Calculated properties

## H impurity at the bcc Mo Σ5 (310)[001] symmetric tilt GB, 1.27 solute atoms per nm²
r²SCAN results
remark: this method missed its lab check
segregation energy from its most stable site in bulk Mo (negative if bound) (most stable site): -0.77 eV